Computed values

Within LC-ωPBE-D3(BJ)/SMD//B3LYP-D4 with no outer waters, the aqueous conversion of [HfCl3(H2O)5]⁺ (dodecahedral, singlet) to [HfCl3(H2O)4]⁺ (pentagonal bipyramidal, singlet) (balanced by liquid water) (remark: not checked against measurements) is found to have a standard Gibbs free energy change at 25 °C of -20.7 kJ/mol.

Sb on N's site in wurtzite GaN in P63mc (charge +1, spin 1/2, about C1 symmetry, nucleus: Ga with 4 N at 1.92 to 1.95 Å, 4.98 Å from the atom with the most spin) was studied in DD-PBE0 on HSE06 geometries, where its CQ(⁶⁹Ga) equals -8.66 MHz and its spin density integrated over the atom's Voronoi cell equals 0.006 electrons.

Within ωB97M-V//r²SCAN+rVV10, the reaction O-H* + TiCl4 → O-TiCl3* + HCl on a-TiO2 (4.1 OH/nm²) (1.46 nm² cell) (remark: r2SCAN+rVV10 missed its lab check on barriers; a higher saddle may lie on the way; one patch of a glass that a learned potential made) is found to have an ETS relative to the separated reactants of -0.98 eV.

Within r²SCAN on r²SCAN+rVV10 geometries, an O atom (bonded to C and Al; one of 3 alike) of gaseous triisopropoxoaluminium (Al(OiPr)3) (isolated molecule) is found to have a Bader effective charge of oxygen in the ground state of -1.40 e and a net Bader charge of the core-ionized oxygen atom, core-hole charge included of -0.78 e.

An F atom (bonded to Mo; one of 3 alike) of intact adsorbed MoF6 on Ru(0001)-p(2×2)-O (θ = 1/4, hcp sites) (coverage 0.99 per nm²) was studied in r²SCAN+rVV10 (remark: partly dissociated, with a bond stretched by over 18%), where its interatomic distance between bonded F and Mo atoms equals 1.85 Å and its z coordinate relative to the highest non-hydrogen atom of the slab without adsorbate equals 2.5 Å.

Within transition-state theory on r²SCAN+rVV10, the reaction N-H* + MoCl5 → N-MoCl4* + HCl at a full inhibitor layer of HCOOH (bound by HCOOH + NH2* → CHO2* + NH3; 4.3 per nm²), less one molecule per cell, on a-Si3N4 surface bearing 4.3 NH2 groups and 4.3 NH groups per nm² (1.16 nm² cell, gas at 10 Pa) (remark: not checked against measurements; its edge-sharing tetrahedra may be unusually reactive; one patch of a glass that a learned potential made; the slab has a lower form; with estimated vibrations) is found to have an Arrhenius Ea of the reaction from the adsorbed state at 400 °C of 1.35 eV, a log10 of the forward prefactor in s⁻¹ at 400 °C, with the adsorbed state as the initial state of 13.2, a log10 of the rate constant from the adsorbed state in s⁻¹ at 400 °C of 3.1, a decadic logarithm of the reverse reaction rate constant, k in s⁻¹, at 400 °C of 4.6 and a log10 of the reactive sticking probability at 400 °C of -4.9.

Interstitial Ir in α-Al2O3 in R-3c (net spin 0 μB at charge +3 and 1 μB at charge +2, in a metastable form at charge +2) was studied in HISS + one-dimensional multiphonon theory with HSE06 coupling (remark: the same atoms are lower as another defect; from an extrapolated curve; other routes probably dominate; such values missed their lab check badly, and real capture can be far faster), where its direct MPE electron capture cross section at 300 K (initial charge +3) equals 5e-18 cm².

the gas-phase reaction Zn(GeH3)Cl → ZnCl + GeH3 was studied in a collision-limit estimate on ωB97M-V//PBE0-D3(BJ) (remark: not checked against measurements), where its log10(k∞,max/s⁻¹) at 200 °C equals -13.8, its log10(k∞,max/s⁻¹) at 300 °C equals -8.3 and its log10(k∞,max/s⁻¹) at 400 °C equals -4.4.